Simulation summary

## elpasolite cesium sodium yttrium fluoride, gap: HSE06, wavelength: 193, thickness: 500
r²SCAN+rVV10 with independent particles and HSE06's gap, at 193 nm results
refractive index at 193 nm (for photon energies below the direct gap): 1.61
refractive-index anisotropy Δn at 193 nm (when below the direct energy gap): 0.000